Formula; Space group; Method; Mean I NN distance [Å]
NbRbI4Cl2; #2; GGA-PBEsol; 2.755